DFT results

A surface Co atom (bonded to 9 Co, and to C of the adsorbate; 0.2 Å above the adsorbate-free surface's top heavy atom) beside intact adsorbed MgCp2 on adsorbate-free Co (0001) facet (at a coverage of 1.19/nm²) was studied in PBEsol ΔSCF on r²SCAN+rVV10 geometries (remark: its lab check passed, but had no case like this; partly dissociated, with a bond stretched by over 18%; at best metastable, as a reacted form is lower; about the mean of a spin-split line), where its Co 2p3/2 core-level shift with respect to the substrate line equals -0.21 eV.